Simulation summary

crystal  symmetry  system  method  remark  result  expt.
Al₅CuTi  P4/mmm  -  DFT-r2SCAN  -  mean atomic volume 15.7 Å³ per atom  -
BNiScZn₂  P4/mmm  -  HSEsol  -  mean atomic volume 13.2 Å³ per atom  -
ClI₂Li₃  Imm2  (001) biaxial strain, ε = +1.5%  WC  -  mean atomic volume 27.9 Å³ per atom  -
Fe₄PdTa  F4̄3m  -  MACE-MPA-0 (machine-learned potential)  -  ΔEf -0.16 eV per atom  -
Ag₄PdY  F4̄3m  -  DFT-HSE06  -  electronic DOS in a window of about ±0.2 eV centered on the Fermi energy 0.591 states/eV per atom  -
MgCdHgS3  P-4m2  -  PET-OMAD-S (machine-learned potential)  -  elastic stiffness constant C44 24.13 GPa; Poisson's ratio νH in the Hill approximation 0.374; polycrystalline longitudinal elastic wave velocity vl 3.988 km s⁻¹; speed of sound (shear waves, polycrystal) 1.791 km s⁻¹; Debye temperature from elastic constants 208.1 K  -
Be2HgSSe2  Cmc21  -  PET-MAD-S 1.6 (machine-learned potential)  -  Hill shear modulus 37.62 GPa; Hill Young's modulus EH 95.62 GPa; Poisson's ratio νH in the Hill approximation 0.271; polycrystalline longitudinal elastic wave velocity vl 4.539 km s⁻¹; speed of sound (shear waves, polycrystal) 2.545 km s⁻¹; Debye temperature from elastic constants 313.5 K  -
NbRh3Al2  P4/mmm  -  DFT-PBEsol  -  elastic stiffness constant C33 352.5 GPa; elastic stiffness constant C44 134.4 GPa; Poisson's ratio νH in the Hill approximation 0.276; polycrystalline longitudinal elastic wave velocity vl 6.490 km s⁻¹; speed of sound (shear waves, polycrystal) 3.609 km s⁻¹; Debye temperature from elastic constants 498.0 K  -
AgInSTe  I2₁2₁2₁  -  DFT-r2SCAN  -  mean atomic volume 28.9 Å³ per atom  -
Be2SnZn2Te5  Imm2  -  DFT-PBEsol  -  lowest optical phonon frequency at Γ (imaginary shown as negative) 16.68 cm-1  -
SnF4  I41md  -  DFT-PBEsol  doubtful  ρ_calc 4.657 g/cm3; mean NN distance 1.968 Å; unit-cell parameter a 6.727 Å; length of lattice vector c 6.136 Å; mean bond length between the Sn site and its 6 nearest neighbours 2.012 Å  SnF4 (tetragonal, I4/mmm): density = 4.78 g/cm³
S₆Te₂Zr  C2/m  -  rVV10  -  ΔEf -0.58 eV per atom  -
AsCo₃Mg₂  R3̄m  -  SevenNet-0 (machine-learned potential)  -  ΔEf -0.21 eV per atom  -
HgPbSe₂Te₂Zn₂  Cm  -  PET-OMat-S (machine-learned potential)  -  lowest optical phonon frequency at Γ (imaginary shown as negative) 20.43 cm-1  -
Au4Zr2Se3S3  Cm  -  DFT-HSE06  -  mean atomic volume 26.0 Å³ per atom  -
AlMg₂Si  Amm2  -  DFT-r2SCAN  -  ρ_calc 2.161 g/cm3; mean NN distance 2.618 Å; unit-cell parameter a 3.959 Å; unit-cell edge length b 4.144 Å; length of lattice vector c 9.713 Å; mean bond length between the Al site and its 9 nearest neighbours 2.816 Å  -